Within r2SCAN on HSE06 geometries, Ni on the Hf site (Ni(Hf)) in monoclinic HfO₂ (charge -1, spin 1/2, about C1 symmetry, nucleus: O with 3 Hf at 2.09 to 2.20 Å and 1 Ni at 2.16 Å, 2.16 Å from the atom with the most spin) (remark: the ground state is unsure; in a test radical the isotropic part was over 25% off the all-electron value) is found to have an a_iso(¹⁷O) of -49.3 MHz and an anisotropic ¹⁷O hyperfine coupling constant b (A∥ = a + 2b) of -11.2 MHz.

Within r2SCAN on HSE06 geometries, the H–F complex (Hᵢ–Fᵢ) in quartz (SiO₂) [P3₂21, no. 154] (charge -1, spin 1/2, about C1 symmetry, nucleus: O with 2 Si at 1.60 to 1.62 Å, 2.57 Å from the atom with the most spin, the lower in isotropic coupling's size of 2 such) (remark: this charge is never the stable one; in a test radical the isotropic part was over 25% off the all-electron value) is found to have an a_iso(¹⁷O) of -7.06 MHz and an anisotropic ¹⁷O hyperfine coupling constant b (A∥ = a + 2b) of -2.71 MHz.

Within r2SCAN on HSE06 geometries, the vacancy–Ge complex (V(Al)–Ge(Al)) in alpha-Al₂O₃ (charge 0, spin 1, about C1 symmetry, nucleus: O with 3 Al at 1.77 to 1.85 Å, 3.11 Å from the atom with the most spin) (remark: the ground state is unsure; in a test radical the isotropic part was over 25% off the all-electron value) is found to have an a_iso(¹⁷O) of -12.0 MHz and an anisotropic ¹⁷O hyperfine coupling constant b (A∥ = a + 2b) of -10.2 MHz.